Computed values

With r2SCAN, we obtain for AgNaF5 (space group C2/c) a formation energy per atom of -1.6 eV atom⁻¹.

With r2SCAN, we obtain for Ni2MnMo (space group I4/mmm) a formation energy per atom of 0.0 eV atom⁻¹.

Calculations on Al3NiCo2 (space group P4/mmm) with r2SCAN yield a formation energy per atom of -0.6 eV atom⁻¹.

Calculations on U3RhRb2O12 (space group R-3m) with r2SCAN yield a formation energy per atom of -2.7 eV atom⁻¹.

With r2SCAN, we obtain for Cu2ScLa (space group R-3m) a formation energy per atom of -0.2 eV atom⁻¹.

Calculations on CuTlI2Br6 (space group P-1) with r2SCAN+rVV10 yield a formation energy per atom of -0.3 eV atom⁻¹.

Calculations on ZnFe2Hf2 (space group Immm) with r2SCAN yield a formation energy per atom of -0.1 eV atom⁻¹.

Calculations on Sr5Rh2Ag2 (space group Cmce) with r2SCAN yield a formation energy per atom of -0.2 eV atom⁻¹.